compound & space group & case & method & remark & defect formation energy [eV] \\
\hline
Ga5AlAs3Sb3 & Cm & neutral F interstitial, 36-atom cell, from the pure elements & vdW-DF-cx & doubtful: it includes the strain energy of another functional's geometry & -2.83 \\
InGa$_{3}$P$_{2}$As$_{2}$ & P3m1 & neutral Ga monovacancy ($\mathrm{V_{Ga}}$) (next to 3 As and 1 P), 32-atom cell, μ$_{i}$ = μ$_{i}$(pure element) & DFT-PBEsol & - & 3.31 \\
platinum nickel silicide Pt$_{5}$Ni$_{3}$Si$_{8}$ & Pm & neutral Si monovacancy ($\mathrm{V_{Si}}$) (site 7 of 8), 32-atom cell, μ$_{i}$ = μ$_{i}$(pure element) & DFT-r2SCAN & - & 1.15 \\
Ta-In compound Ta$_{3}$In & Pm$\bar{3}$n & neutral In antisite on the Ta site ($\mathrm{In_{Ta}}$), Ta-rich case, periodic cell with 32 atoms & SOGGA11 & doubtful: it includes the strain energy of another functional's geometry & -0.28 \\
SnGe4Se4Te & Cm & neutral Ge vacancy (site 3 of 4), 30-atom cell, from the pure elements & DFT-r2SCAN & doubtful: it includes the strain energy of another functional's geometry & -0.05 \\
CaY2Rh9 & C2/m & neutral Rh vacancy (site 1 of 3), 36-atom cell, from the pure elements & DFT-PBEsol & - & 1.97 \\
Ba-Ca-La-Ni compound BaCa$_{2}$LaNi & P4/mmm & neutral Ca antisite on the La site ($\mathrm{Ca_{La}}$), 30-atom cell, μ$_{i}$ = μ$_{i}$(pure element) & DFT-HSE06 & doubtful: it includes the strain energy of another functional's geometry & 0.42 \\
tantalum platinum telluride TaPtTe$_{5}$ & Cmcm & neutral interstitial H atom ($\mathrm{H_{i}}$), 42-atom cell, μ$_{i}$ = μ$_{i}$(pure element) & vdW-DF & doubtful: it includes the strain energy of another functional's geometry & 1.05 \\
Mg-Zr-Cu compound MgZr$_{4}$Cu & P4/mmm & neutral Cu monovacancy ($\mathrm{V_{Cu}}$), 24-atom cell, μ$_{i}$ = μ$_{i}$(pure element) & PET-OMat-S (machine-learned potential) & - & 1.13 \\
Ba$_{3}$SiCl$_{2}$ & Immm & neutral Si monovacancy ($\mathrm{V_{Si}}$), 30-atom cell, μ$_{i}$ = μ$_{i}$(pure element) & r²SCAN+rVV10 & - & 1.36 \\
In$_{5}$GaP$_{4}$Sb$_{2}$ & Cm & neutral Sb antisite on the In site ($\mathrm{Sb_{In}}$) (site 3 of 5), 36-atom cell, μ$_{i}$ = μ$_{i}$(pure element) & PET-OMAD-S (machine-learned potential) & - & 1.51 \\
Ir-Al compound Ir$_{2}$Al$_{3}$ & P$\bar{3}$m1 & neutral Al antisite on the Ir site ($\mathrm{Al_{Ir}}$), Al-rich case, periodic cell with 45 atoms & DFT-HSE06 & doubtful: it includes the strain energy of another functional's geometry & -1.70 \\
Mg-Mn-Rh compound Mg$_{2}$MnRh$_{3}$ & P4/mmm & neutral Mn antisite on the Rh site ($\mathrm{Mn_{Rh}}$) (8-fold site), 24-atom cell, μ$_{i}$ = μ$_{i}$(pure element) & DFT-PBEsol & - & 1.34 \\
Cr-Al compound CrAl & Pnma & neutral Cr monovacancy ($\mathrm{V_{Cr}}$) (next to 8 Al and 6 Cr), Al-rich case, periodic cell with 32 atoms & DFT (LDA) & doubtful: it includes the strain energy of another functional's geometry & 0.74 \\
Cd$_{2}$HgS$_{2}$Se & I$\bar{4}$m2 & neutral Hg antisite on the Cd site ($\mathrm{Hg_{Cd}}$), 30-atom cell, μ$_{i}$ = μ$_{i}$(pure element) & DFT-r2SCAN & - & 1.13 \\
BeAcGeH & P3m1 & neutral Ge-on-Be antisite, 36-atom cell, from the pure elements & DFT-r2SCAN & - & 0.85 \\
Mg2RhAu & P4/mmm & neutral Rh vacancy, 32-atom cell, from the pure elements & mBEEF & doubtful: it includes the strain energy of another functional's geometry & 1.72 \\
ordered InAs$_{0.2}$Sb$_{0.8}$ & Cm & neutral In antisite on the Sb site ($\mathrm{In_{Sb}}$) (site 3 of 4), 30-atom cell, μ$_{i}$ = μ$_{i}$(pure element) & DFT (LDA) & doubtful: it includes the strain energy of another functional's geometry & 1.29 \\
Ca-La-In compound CaLa$_{3}$In$_{12}$ & P4/mmm & neutral La monovacancy ($\mathrm{V_{La}}$) (site 1 of 2), 32-atom cell, μ$_{i}$ = μ$_{i}$(pure element) & DFT-r2SCAN & - & 3.11 \\
Ru-Rh-Pt-Al compound RuRhPt$_{2}$Al$_{4}$ & P4mm & neutral Al monovacancy ($\mathrm{V_{Al}}$) (next to 6 Al, 4 Pt and 4 Ru), 32-atom cell, μ$_{i}$ = μ$_{i}$(pure element) & DFT-HSE06 & doubtful: it includes the strain energy of another functional's geometry & 3.59 \\
Cr-Pd-Sn compound CrPd$_{12}$Sn$_{3}$ & P4/mmm & neutral Sn monovacancy ($\mathrm{V_{Sn}}$) (site 2 of 2), 32-atom cell, μ$_{i}$ = μ$_{i}$(pure element) & DFT-PBEsol & - & 3.58 \\
La2Ir4GaAs3 & P-4m2 & neutral Ir vacancy (site 3 of 3), 30-atom cell, from the pure elements & vdW-DF2 & doubtful: it includes the strain energy of another functional's geometry & -0.17 \\
Ru-Co compound Ru$_{5}$Co & R32 & neutral interstitial O atom ($\mathrm{O_{i}}$), Ru-rich case, periodic cell with 24 atoms & DFT (LDA) & doubtful: it includes the strain energy of another functional's geometry & 0.37 \\
HfRh2Ga & P4/mmm & neutral Hf-on-Rh antisite, 32-atom cell, from the pure elements & DFT-PBEsol & - & 1.97 \\
yttrium scandium nitride YScN$_{2}$ & C2/m & neutral Y antisite on the Sc site ($\mathrm{Y_{Sc}}$) (site 2 of 2), 32-atom cell, μ$_{i}$ = μ$_{i}$(pure element) & MACE-MPA-0+D3(BJ) (machine-learned potential) & - & 0.48 \\
In$_{3}$Al$_{5}$PAs$_{7}$ & Cm & neutral native P interstitial ($\mathrm{P_{i}}$), 48-atom cell, μ$_{i}$ = μ$_{i}$(pure element) & vdW-DF2 & doubtful: it includes the strain energy of another functional's geometry & 3.24 \\
platinum bismuth antimonide PtBiSb & P2$_{1}$3 & neutral Pt antisite on the Bi site ($\mathrm{Pt_{Bi}}$), 24-atom cell, μ$_{i}$ = μ$_{i}$(pure element) & r²SCAN+D3(BJ)-ATM+SOC & doubtful: it includes the strain energy of another functional's geometry & 1.53 \\
Ta-Mo compound Ta$_{3}$Mo$_{5}$ & Im$\bar{3}$m & neutral interstitial H atom ($\mathrm{H_{i}}$), Ta-rich case, periodic cell with 32 atoms & r²SCAN+D3(BJ)+SOC & - & 0.04 \\
K$_{2}$TeBr$_{4}$I$_{2}$ & I4/m & neutral I antisite on the Te site ($\mathrm{I_{Te}}$), 36-atom cell, μ$_{i}$ = μ$_{i}$(pure element) & SevenNet-l3i5 (machine-learned potential) & - & 1.94 \\
Ba8Sb4OH2 & I4/mmm & neutral H vacancy, 30-atom cell, from the pure elements & optB86b-vdW & doubtful: it includes the strain energy of another functional's geometry & 1.11 \\
InAl$_{3}$B$_{4}$As$_{8}$ & Cm & neutral As monovacancy ($\mathrm{V_{As}}$) (site 1 of 8), 48-atom cell, μ$_{i}$ = μ$_{i}$(pure element) & DFT (LDA) & doubtful: it includes the strain energy of another functional's geometry & 1.44 \\
MnPt2Ag & P4/mmm & neutral Ag-on-Mn antisite, 32-atom cell, from the pure elements & r²SCAN+rVV10 & doubtful: it includes the strain energy of another functional's geometry & 1.78 \\